{"compound": "Pt4Ta2Zr2SiGe3", "space_group": "P1, no. 1", "system": "superlattice period 2 + 2", "method": "r2SCAN meta-GGA", "formation energy from the elements [eV per atom]": -0.8}